r2SCAN gives ordered Sc2Mg0.5Zn0.5Ga (R-3m, No. 166) a nearest neighbours (Sc–Zn) of 2.79 Å, a nearest neighbours (Sc–Ga) of 2.84 Å and a nearest neighbours (Sc–Mg) of 2.98 Å.
r2SCAN predicts that Fe5Ge (P-3m1, No. 164) has a nearest neighbours (Fe–Fe) of 2.46 Å and a nearest neighbours (Fe–Ge) of 2.50 Å.